Calculated properties

crystal & space group & theory & result \\
\hline
Sr3GeO & Pnma & r²SCAN+rVV10 & theoretical band gap 0.54 eV \\
Sn15SiS32 & R-3m, No. 166 & r²SCANh & energy of formation -0.49 eV per atom \\